compound  symmetry  method  bulk modulus [GPa]
tetragonal CuAgZnAl  P4mm, #99  DFT (r2SCAN)  116
orthorhombic Ca4Au3Sn  Pmm2, #25  DFT (r2SCAN)  49
tetragonal ScPd2Pt5  I4/mmm, #139  DFT (r2SCAN)  218
K2CuTaS4  Fddd  r2SCAN+rVV10  25
orthorhombic Sr2PdPtZn  Imm2, #44  DFT (r2SCAN)  63
monoclinic Mg2MnN2  C2/m, #12  DFT (r2SCAN)  105
orthorhombic Gd2HfO5  Cmcm, #63  DFT (r2SCAN)  148
ScTiSnN  P-3m1  DFT (r2SCAN)  132
SrRhAl9  P63/mmc  DFT (r2SCAN)  79
orthorhombic CaZn2GaGe  Imm2, #44  DFT (r2SCAN)  66
triclinic Cs2CdCr4O14·2H2O  P-1, #2  DFT (r2SCAN)  23
tetragonal HfZr6Al  P4/mmm, #123  DFT (r2SCAN)  95
hexagonal LaRu3B2  P6/mmm, #191  DFT (r2SCAN)  222
orthorhombic Sc6CoZn5  Cmmm, #65  DFT (r2SCAN)  84
orthorhombic YAgZn2  Cmcm, #63  DFT (r2SCAN)  83
monoclinic Y2RuGe2  C2/m, #12  DFT (r2SCAN)  104
rhombohedral Sb16Se3  R-3m, #166  r2SCAN+rVV10  41
tetragonal TiV2B2  P4/mbm, #127  DFT (r2SCAN)  234
monoclinic BaMg3Sn2  C2/m, #12  DFT (r2SCAN)  38
triclinic Ti4O7  P1, #1  r2SCAN+U  187
monoclinic MnNiSb4  P2/m, #10  DFT (r2SCAN)  66
tetragonal Ag2CuSbS4  I-42m, #121  DFT (r2SCAN)  62
cubic Lu2Ta2O7  Fd-3m, #227  DFT (r2SCAN)  221
orthorhombic Pd4AgGa  Cmmm, #65  DFT (r2SCAN)  162
tetragonal BaMnP  P4/nmm, #129  r2SCAN+rVV10  33
tetragonal Ca2IrAgN  P4/mmm, #123  DFT (r2SCAN)  87
Cd2ZnSe3  Imm2  r2SCAN+rVV10  58
hexagonal NiRu4P3  P63mc, #186  DFT (r2SCAN)  242
hexagonal HfPdZn4  P6/mmm, #191  DFT (r2SCAN)  130
monoclinic La2NiIr  P21/m, #11  DFT (r2SCAN)  72
cubic K4CaPu3O12  Im-3m, #229  DFT (r2SCAN)  102
hexagonal Pr7Ni3  P63mc, #186  DFT (r2SCAN)  47